Ti2In5 (P4/mbm) was studied in DFT-r2SCAN, where its theoretical density equals 7.37 g cm⁻³, its E_compound − E_competing phases equals -101 meV per atom, its atomisation energy per atom equals 3.30 eV atom⁻¹ and its Fermi-level density of states equals 0.37 per eV per atom. Within DFT-r2SCAN, La2Ti4O11 (P63) is found to have an E_compound − E_competing phases of 65 meV per atom.